DFT-PBEsol run on β-Si₃N₄(0001) (NH₂: 6.0 nm⁻², NH: 6.0 nm⁻²), band of the symmetric N-H stretch of weakly hydrogen-bonded NH2 bonded to Si (4 modes per cell) at the reacting site before the step N-H* + SiMe3(NMe2) → N-SiMe2(NMe2)* + CH4, computational cell 1.5 nm² in area (remark: not checked against measurements; rough, from few k-points) finished: IR band intensity per simulation cell (sum over both field directions parallel to the surface) = 1000 km/mol
transition-state theory on rev-vdW-DF2//r2SCAN+rVV10 run on bare molybdenum(110), reaction EtOH → C2H5O* + H* (by C-H scission; EtOH = ethanol), in-plane cell area 1.12 nm², pressure of the gas 10 Pa (remark: this method missed its lab check on sticking probabilities; assumes that the H is carried off; with estimated vibrations) finished: log10(r_net / s⁻¹) per site at 150 °C, competing reactions neglected = 4.4, log10(r_net / s⁻¹) per site at 250 °C, competing reactions neglected = 3.9, log10(r_net / s⁻¹) per site at 350 °C, competing reactions neglected = 3.4, log10(r_net / s⁻¹) per site at 450 °C, competing reactions neglected = 3.1
r2SCAN+rVV10 run on hydrogenated amorphous silicon carbide (a-SiC:H, 42 at.% H, Si₄₀C₄₄H₆₀ cell), one Kr atom, most stable site in a single supercell, center 2.23 Å from the nearest unperturbed host atom, shortest guest–host distance d(Kr–H) = 2.48 Å (remark: not checked against measurements; the glass is a bond-switching model) finished: incorporation energy relative to the isolated gas species (negative if bound) = 0.20 eV, zero-point vibrational energy (ZPVE) correction to the solution energy = 0.02 eV
DFT-HSE06 run on B2 TiRu, crystal structure from r2SCAN finished: ρλ at constant λ = 21.8 ×10⁻¹⁶ Ω m²
r2SCAN on r2SCAN+rVV10 geometries run on Ru(0001), with a quarter layer of O in hcp hollows (2×2), surface Ru atom (bonded to O and 9 Ru, and to Cl of the adsorbate; 1.1 Å below the adsorbate-free surface's top heavy atom) beside reacted SiMe2Cl2 (split into C2H6ClSi (on O and Ru) and Cl (on Ru)), coverage 0.99 per nm² (remark: other products may be lower) finished: Ru Bader charge (ground state) = 0.32 e, Bader charge on core-ionised Ru, counting the hole's positive charge = 0.01 e
rev-vdW-DF2 run on solid Rh(C8H12)(C9H7) (C8H12 has SMILES CC1=C(C)C(C)=C1C, C9H7 has SMILES c1cc[c-]2cccc2c1), molecular crystal, space group P21, 2 formula units per primitive cell, hypothetical packing copied from the Co analogue (remark: this method missed its lab check on differences between like compounds; melting and decomposition are ignored; this method overstates metal-organics' vapor pressures, on average over tenfold; this functional's sublimation energies depend on the pseudopotentials) finished: common logarithm of the equilibrium vapor pressure in Pa at 25 °C = -0.3, common logarithm of the equilibrium vapor pressure in Pa at 75 °C = 2.1, common logarithm of the equilibrium vapor pressure in Pa at 125 °C = 3.9, T_subl at p_sat = 1 Torr = 348 K
ωB97M-V/C-PCM//B3LYP-D4 run on cleavage of the Si–O bond by aqueous HF₂⁻ in the Si(OSiH₃)₂F-OSiH₃ cluster model of SiO₂, associative pathway, 3 additional explicit waters, etchant concentration 1 mol/L (remark: this method missed its lab check; the change with temperature is unreliable; B3LYP-D4 and ωB97M-V disagree, so the saddle may be misplaced) finished: log₁₀(k_TST/s⁻¹) per bond (80 °C, [etchant] = 1 M) = 2.7
RPBE//rev-vdW-DF2 run on cyclopentadiene dehydrogenation (C5H6* → C5H5* + H*) on Al/Ni-terminated NiAl(110) (remark: not checked against measurements) finished: reaction energy E_rxn, non-interacting separate adsorbates = -0.10 eV
ωB97X-D3(BJ) run on gaseous SMe⁺, triplet, cation of: methanethiyl radical finished: zero-point energy = 0.968 eV, lowest harmonic vibrational frequency = 784 cm^-1, maximum harmonic vibrational wavenumber = 3081 cm^-1
r2SCAN+rVV10 run on Pca2_1 ZrO₂ (111) slab in vacuum (5 cation layers), top and bottom surfaces each with 3 adsorbed NH₃ per 46 Å² cell, polar direction c (remark: not checked against measurements) finished: ⟨d(M–NH₃)⟩ for NH₃ bound to 1 cation on the P+ face = 2.44 Å, average net Bader charge of 1-fold cation-coordinated NH₃ at the positive polar surface = 0.02 e, mean M–(μ_2-O) bond distance on the face with positive bound charge = 2.06 Å, average Bader charge of O_2c on the P+ surface = -1.31 e, mean M–(μ_3-O) bond distance on the face with positive bound charge = 2.14 Å, average Bader charge of O_3c on the P+ surface = -1.33 e
ωB97M-V/C-PCM//B3LYP-D4 with no outer waters run on the aqueous equilibrium [Fe(H2O)6]³⁺ + C4H4O4²⁻ ⇌ [Fe(C4H5O4)(OH)(H2O)4]⁺ + H2O, ligand, in any protonation state: succinate (remark: the same calculation in ωB97M-V/SMD missed its lab check) finished: base-10 logarithm of the binding constant K at 25 °C = 44.0
DFT (LDA) run on wurtzite Al₀.₈₃Sc₀.₁₇N doped with 16.7% Lu on the cation sites, zero stress, single Al₃₂Sc₈Lu₈N₄₈ SQS, homogeneous polarization switching via the nonpolar h-BN-like phase (remark: not checked against measurements) finished: energy barrier to polarisation reversal, ΔEb = 84.4 meV per formula unit, energy of the switched state referenced to the as-built state, dopants staying on the same sites = -6.4 meV per formula unit, half the switched polarization along c = 109.1 μC cm⁻²